Cu3NbSe2S2 (Cmm2, #35)
functional: GGA-PBEsol
theoretical widest band gap in the vicinity of the Fermi level: 1.420 eV
theoretical HOMO-LUMO gap: 1.420 eV

VPBr (P63mc, #186), 2D sheet, 1 ML
functional: LDA
density of electronic states g(E) within roughly 0.2 eV on either side of the Fermi level: 0.989 states/eV per atom
DOS spin polarization near E_F: -13.52 %
largest atomic spin magnetic moment: 0.172 μ_B

Sc3In2GaN6 (C2/m), (010) surface, 4.8 Å film
functional: r²SCAN
surface energy per unit area: 2.36 J/m²

Ti2Cu12AlNi (Fmm2, #42)
functional: GGA-PBEsol
density of electronic states g(E) within roughly 0.4 eV on either side of the Fermi level: 0.580 states/eV per atom
energy relative to the composition-weighted average of TiCu6Al and TiCu6Ni in their Pmm2 forms: 0.427 meV per atom